First-principles data

* La6SiP2S3 (C2/m): r2SCAN D(E) averaged from about 0.4 eV below to about 0.4 eV above E_F 0.326 states/eV per atom
* SrMg4La5 (P4/mmm): r2SCAN D(E) averaged from about 0.4 eV below to about 0.4 eV above E_F 1.111 states/eV per atom
* Pd5Al3 (Pbam), substitutional Sn on the Al site (Sn_Al) (8-fold site), on 1 of 12 sublattice sites: r2SCAN+SOC D(E) averaged from about 0.4 eV below to about 0.4 eV above E_F 0.337 states/eV per atom
* Sc3CuZn3Si2 (P31m): PBEsol D(E) averaged from about 0.4 eV below to about 0.4 eV above E_F 0.317 states/eV per atom
* Rh3Se8 (R-3), substitutional Ga on the Rh site (Ga_Rh), on 1 of 9 sublattice sites: r2SCAN D(E) averaged from about 0.4 eV below to about 0.4 eV above E_F 0.350 states/eV per atom
* LaAg2Al2 (Fmmm): r2SCAN+D3(BJ)-ATM D(E) averaged from about 0.4 eV below to about 0.4 eV above E_F 0.533 states/eV per atom
* Y5Ge3 (P63/mcm): r2SCAN D(E) averaged from about 0.4 eV below to about 0.4 eV above E_F 0.524 states/eV per atom
* Mg2LaPt (Cmcm): SOGGA D(E) averaged from about 0.4 eV below to about 0.4 eV above E_F 0.562 states/eV per atom
* La3YIn4 (P4/mmm): vdW-DF2 D(E) averaged from about 0.4 eV below to about 0.4 eV above E_F 0.808 states/eV per atom
* IrPt5Pd4Si5 (C2), dopants far apart: r2SCAN D(E) averaged from about 0.4 eV below to about 0.4 eV above E_F 0.312 states/eV per atom
* Pd7Cu (Fm-3m), neutral Pd vacancy (V_Pd) (next to 2 Cu and 10 Pd), cell size N_atoms = 32: LAK (remark: doubtful) D(E) averaged from about 0.4 eV below to about 0.4 eV above E_F 1.282 states/eV per atom
* Sc2AuAg3 (P4mm), Zr substituting for Sc (next to 9 Ag and 1 Au), 1 in 8: TASK D(E) averaged from about 0.4 eV below to about 0.4 eV above E_F 0.334 states/eV per atom
* Ir3Rh3Al2 (Pmmm): LDA D(E) averaged from about 0.4 eV below to about 0.4 eV above E_F 0.933 states/eV per atom
* Sc4AsTe4 (C2/m), neutral Te vacancy (V_Te) (4-fold site), cell size N_atoms = 27: r2SCAN D(E) averaged from about 0.4 eV below to about 0.4 eV above E_F 0.468 states/eV per atom
* Pd3S8 (R-3), N substituting for S (4-fold site), 1 in 24: LDA D(E) averaged from about 0.4 eV below to about 0.4 eV above E_F 0.431 states/eV per atom
* TaNb2Fe8Al (P3m1), substitutional Co on the Fe site (Co_Fe) (site 2 of 4), on 1 of 24 sublattice sites: vdW-DF2 D(E) averaged from about 0.4 eV below to about 0.4 eV above E_F 1.241 states/eV per atom, spin polarisation near the Fermi level -4.80 %, cell spin magnetic moment 26.8 μB, highest spin magnetic moment among all atomic sites 1.439 μB
* Sr2Cu3Se2O2 (I4/mmm), neutral Cu vacancy (V_Cu) (4-fold site), cell size N_atoms = 36: SG4 (remark: doubtful: a missing or small moment may come from starting with too little spin, or none) D(E) averaged from about 0.4 eV below to about 0.4 eV above E_F 0.303 states/eV per atom
* RuBi2O6 (C2/m): r2SCAN D(E) averaged from about 0.4 eV below to about 0.4 eV above E_F 0.282 states/eV per atom
* Ta7Mo (Pmmm): mBEEF D(E) averaged from about 0.4 eV below to about 0.4 eV above E_F 1.157 states/eV per atom
* CoCu6Al (Pmmm), substitutional Ni on the Co site (Ni_Co), on 1 of 4 sublattice sites: PBEsol D(E) averaged from about 0.4 eV below to about 0.4 eV above E_F 0.476 states/eV per atom, spin polarisation near the Fermi level -7.88 %, cell spin magnetic moment 0.724 μB, highest spin magnetic moment among all atomic sites 1.233 μB
* ZrMn6Ge6 (P6/mmm), substitutional Ga on the Ge site (Ga_Ge) (site 2 of 3), doped with 5.56% gallium: PBEsol D(E) averaged from about 0.4 eV below to about 0.4 eV above E_F 0.598 states/eV per atom, spin polarisation near the Fermi level 13.15 %, cell spin magnetic moment 33.92 μB, highest spin magnetic moment among all atomic sites 1.991 μB
* Ba2Pt5Si (I4mm): r2SCAN+SOC D(E) averaged from about 0.4 eV below to about 0.4 eV above E_F 0.357 states/eV per atom
* TaMo3Se8 (Imm2), substitutional Bi on the Mo site (Bi_Mo) (site 2 of 2), on 1 of 6 sublattice sites: HSE06+D3(BJ) D(E) averaged from about 0.4 eV below to about 0.4 eV above E_F 0.333 states/eV per atom
* Np2TaRh9 (P-3m1): PBEsol+SOC D(E) averaged from about 0.4 eV below to about 0.4 eV above E_F 1.506 states/eV per atom, highest spin magnetic moment among all atomic sites 1.629 μB, maximum absolute site-resolved orbital moment m_orb 1.808 μB, alloy formation enthalpy from the Pm-3m parent compounds NpRh3 and TaRh3 12.70 meV atom⁻¹
* AuAl (P-6m2): MS-B86bl D(E) averaged from about 0.4 eV below to about 0.4 eV above E_F 0.296 states/eV per atom
* Mo2Ir5Pt (Amm2): SCAN+rVV10 D(E) averaged from about 0.4 eV below to about 0.4 eV above E_F 0.661 states/eV per atom
* Hf5ZrN6 (Cm): MS-B86bl D(E) averaged from about 0.4 eV below to about 0.4 eV above E_F 0.236 states/eV per atom
* ScSe (P-6m2), substitutional I on the Se site (I_Se), on 1 of 18 sublattice sites: LDA D(E) averaged from about 0.4 eV below to about 0.4 eV above E_F 1.002 states/eV per atom
* TaW (P-1), neutral W vacancy (site 4 of 4), 32-atom cell: r2SCAN D(E) averaged from about 0.4 eV below to about 0.4 eV above E_F 0.786 states/eV per atom
* NiAu5In4 (P-1), substitutional Ag on the In site (Ag_In) (next to 4 Au and 2 Ni), on 1 of 12 sublattice sites: r2SCAN D(E) averaged from about 0.4 eV below to about 0.4 eV above E_F 0.371 states/eV per atom
* Ag2Cu2Al (P3m1), neutral Ag vacancy (V_Ag) (next to 6 Ag and 6 Cu), cell size N_atoms = 40: r2SCAN D(E) averaged from about 0.4 eV below to about 0.4 eV above E_F 0.271 states/eV per atom
* IrCo2NiAl4 (R-3m), substitutional Zn on the Al site (Zn_Al) (next to 6 Al, 4 Co, 3 Ir and 1 Ni), on 1 of 16 sublattice sites: r2SCAN D(E) averaged from about 0.4 eV below to about 0.4 eV above E_F 0.292 states/eV per atom, spin polarisation near the Fermi level 22.66 %, cell spin magnetic moment 6.751 μB, highest spin magnetic moment among all atomic sites 0.902 μB